DFT results

bare Ru(0001) versus α-cristobalite SiO2(101) with 4.9 Si-H per nm², initial uptake of tricarbonyl(trimethylenemethane)ruthenium with no inhibitor, P_prec = 10 Pa by transition-state theory on r2SCAN+rVV10 (no better than guessing on published processes) (remark: this method missed its lab check on sticking probabilities; first steps on ideal surfaces, not a film's selectivity; this approach missed its lab check on selectivity; uptake on H-terminated cristobalite may be too high; uptake on Ru(0001) may be too high) -> log10 of the uptake rate on Ru(0001) over that on H-terminated cristobalite (150 °C) 21.7, log10 of the uptake rate on Ru(0001) over that on H-terminated cristobalite (250 °C) 18.1, log10 of the uptake rate on Ru(0001) over that on H-terminated cristobalite (350 °C) 15.7